According to GGA-PBE, Se substituting for Bi (next to 2 Li and 9 Na) in Na3Li3Bi2 [P-6m2] (1 in 6) has a substitution energy of -1.13 eV.
At the GGA-PBEsol level, an InAlPAs(010) slab [Pm] (14.3-Å-thick slab) shows a surface energy σ of 0.69 J m⁻².